First-principles data

crystal, symmetry, method, ρ_calc [g/cm^3], energy above the lowest-energy combination of other phases [meV per atom], density of states at the Fermi level [per eV per atom]
Sm2HfN3, P21/m, r2SCAN meta-GGA, 10.11, -1, 0.17